{"formula": "β-magnesium pyrophosphate", "case": "neutral missing Mg atom, 33-atom cell", "xc": "GGA-PBEsol", "net spin moment of the cell [μB]": 2, "largest spin moment on one atom [μB]": 0.176}
{"formula": "rhombohedral Mg2 O6 Si1 Ti1", "sg": "R3, no. 146", "case": "neutral missing Ti atom, 40-atom cell", "xc": "GGA-PBE", "net spin moment of the cell [μB]": 4, "largest spin moment on one atom [μB]": 0.498}
{"formula": "GaS (gallium(II) sulfide)", "case": "Ga-site Si in a sheet, 1 in 18", "xc": "HSE06 hybrid DFT", "remark": "doubtful", "net spin moment of the cell [μB]": 1}
{"formula": "monoclinic CaV2O6 (calcium metavanadate)", "sg": "C2/m, no. 12", "case": "neutral interstitial Ca, 27-atom cell", "xc": "PBE+U", "net spin moment of the cell [μB]": 2, "largest spin moment on one atom [μB]": 0.902}
{"formula": "monoclinic Al4 As4 Ga1 Sb1", "sg": "Cm, no. 8", "case": "neutral missing Al atom (site 2 of 4), 30-atom cell", "xc": "GGA-PBE", "remark": "doubtful", "net spin moment of the cell [μB]": 0.333, "largest spin moment on one atom [μB]": 0.051}
{"formula": "O3-type sodium chromium disulfide", "sg": "R-3m, no. 166", "case": "neutral missing Cr atom, 28-atom cell", "xc": "optB88-vdW", "net spin moment of the cell [μB]": 15, "largest spin moment on one atom [μB]": 2.709}
{"formula": "ScAl3N4", "sg": "Pm-3m", "case": "O substituting for N (next to 6 Al), 25% O", "xc": "HSE06 hybrid DFT", "remark": "doubtful", "net spin moment of the cell [μB]": 0.334, "largest spin moment on one atom [μB]": 0.033}
{"formula": "rhombohedral Al1 La2 O6 Sc1", "sg": "R-3, no. 148", "case": "Sc-site Ti, 1 in 4", "xc": "GGA-PBEsol", "net spin moment of the cell [μB]": 1, "largest spin moment on one atom [μB]": 0.690}
{"formula": "vacancy-ordered double perovskite Cs2SnCl6", "sg": "Fm-3m", "case": "neutral Cs vacancy, 36-atom cell", "xc": "HSEsol", "remark": "doubtful", "net spin moment of the cell [μB]": 1}
{"formula": "orthorhombic TiO2 (titanium dioxide)", "sg": "Pnma, no. 62", "case": "Ti-site vanadium, 1 in 8", "xc": "RPBE+U", "net spin moment of the cell [μB]": 1, "largest spin moment on one atom [μB]": 1.012}
{"formula": "monoclinic Al4 Ge1 O8", "sg": "C2/m, no. 12", "case": "neutral missing Al atom (4-fold site), 26-atom cell", "xc": "GGA-PBEsol", "net spin moment of the cell [μB]": 3, "largest spin moment on one atom [μB]": 0.545}
{"formula": "cubic double perovskite barium magnesium tungstate", "case": "neutral H interstitial defect, 30-atom cell", "xc": "r2SCAN+rVV10", "remark": "doubtful: the moment doesn't fit the electron count, so bands are partly filled on this k-mesh", "net spin moment of the cell [μB]": 0.842, "largest spin moment on one atom [μB]": 0.520}